crystal, case, method, remark, result
α-cristobalite SiO₂(101) slab with single (Q3) silanols at a coverage of 4.9 nm⁻², "O atom (in C6H18N3O3Zr; bonded to H and O; donating an H bond to O) of the adsorbed product of the step O-Zr(NMe2)3* + O3 → O-Zr(NMe2)2(NMeCH2-OOOH)* (earlier: Zr(NMe2)4 binds at O-H and loses NMe2 as HNMe2), coverage 0.61 per nm²", r2SCAN ΔSCF on r2SCAN+rVV10 geometries, "its lab check passed, but had no case like this; the product may have lower forms; less sure, as electrons probably drifted into a level that the hole pulls down", "O 1s binding energy (referenced to the vacuum level of the adsorbate-free surface, calibrated to one measured line) 539.25 eV; O 1s core-level shift with respect to the substrate line 1.28 eV; O 1s final-state shift vs. the substrate line -0.28 eV"
a-HfO₂ with OH coverage of 6.7 nm⁻², "surface O atom (bonded to Hf, and to W of the adsorbate; 1.1 Å below the adsorbate-free surface's top heavy atom) beside intact adsorbed WCl6, coverage 0.84 per nm²", r2SCAN ΔSCF on r2SCAN+rVV10 geometries, "its lab check passed, but had no case like this; one small patch, and a learned potential made the glass; at best metastable, as a reacted form is lower; a bond of the surface opens", "O 1s binding energy (referenced to the vacuum level of the adsorbate-free surface, calibrated to one measured line) 535.49 eV; O 1s core-level shift with respect to the substrate line 1.14 eV; initial-state contribution to the substrate-referenced oxygen 1s binding-energy shift 1.60 eV; O 1s final-state shift vs. the substrate line -0.46 eV"
"La₂O₃(0001) (hexagonal, hydroxylated, 10.0 OH/nm²)", "surface O atom (bonded to H and 3 La; donating an H bond to O; 0.8 Å below the adsorbate-free surface's top heavy atom) beside reacted HCOOH (split into CHO2 (on La) and H (on O)), coverage 0.83 per nm²", PBEsol ΔSCF on r2SCAN+rVV10 geometries, "its lab check passed, but had no case like this; one of several forms of this termination; the surface is metastable, as it has a lower form; other products may be lower; a little less sure, as it converged slowly", "O 1s binding energy (referenced to the vacuum level of the adsorbate-free surface, calibrated to one measured line) 533.91 eV"